First-principles data

| Crystal | Symmetry | System | Method | Remark | Result |
|---|---|---|---|---|---|
| W2MoReSe8 | P3m1 | -2% uniaxial strain along [1-100] | PBE+D3(BJ) | - | volume 19.4 Å³/atom |
| O5SnW | Pm | under uniaxial strain of +1.2% in the [001] direction | PBEsol | doubtful: the gap is so narrow that the bands may be inverted | hole mass (harmonic mean over directions) 2.132 m_e |